First-principles data

| Formula | Case | Method | Remark | Reaction energy from the separated reactants to the adsorbed products [eV] |
|---|---|---|---|---|
| amorphous SiO2 with 4.1 OH per nm² | reaction O-H* + Ru(cymene)(chd) → O-Ru(chd)(cymene·H)* (Ru(cymene)(chd) = (1,3-cyclohexadiene)(p-cymene)ruthenium) at a full inhibitor layer of acetic acid (bound by AcOH + OH* → C2H3O2* + H2O; 3.4 per nm²), less one molecule per cell,, 1.45 nm² cell | rev-vdW-DF2//r2SCAN+rVV10 | not checked against measurements; one patch of a glass that a learned potential made; the slab has a lower form | 0.19 |